DFT results

wurtzite AlN in P6₃mc, hexagonal, complex of Al-site Y and a N monovacancy, charge -1, spin 1, about Cs symmetry, nucleus: Y with 4 N at 2.20 to 2.89 Å, part of the defect and with the most spin | HSE06 (remark: hardly checked against measurements for such a metal; the ground state is unsure; the orbital term is left out, and may be large; the isotropic part lacks core polarization) | ⁸⁹Y hyperfine A-tensor eigenvalue of smallest magnitude -5.07 MHz | intermediate-magnitude principal value of the ⁸⁹Y hyperfine tensor -10.5 MHz | largest-magnitude principal value of the ⁸⁹Y hyperfine tensor -18.3 MHz